DFT results

Zr2AlN MAX phase, neutral vacant N site, 32 atoms per supercell by DFT-PBEsol → DOS within ~0.4 eV of EF 0.501 states/eV per atom
Li4ZrPbO6 [C2] by DFT-PBE → calculated band-gap energy 2.40 eV